DFT results

Formula; Symmetry; System; Theory; Result
D019 MoCo3; P63/mmc; -1% uniaxial strain along [1-100]; DFT (LDA); "electronic DOS in a window of about ±0.2 eV centered on the Fermi energy 1.035 states/eV per atom; spin polarization ratio near the Fermi energy 0.78 %; maximum site-projected spin moment 0.108 μB"
cubic Laves phase UAl₂; -; +1.6% uniaxial strain along [001]; r²SCAN+SOC; "electronic DOS in a window of about ±0.2 eV centered on the Fermi energy 1.310 states/eV per atom; maximum site-projected spin moment 2.323 μB; highest atom-resolved orbital moment mL in absolute value 1.790 μB"
Mo₂In₂C; P6₃/mmc; -; WC; electronic DOS in a window of about ±0.2 eV centered on the Fermi energy 0.480 states/eV per atom
CsCuAs; C2/m; -1.5% biaxial strain in the (100) plane; DFT (r2SCAN); electronic DOS in a window of about ±0.2 eV centered on the Fermi energy 0.617 states/eV per atom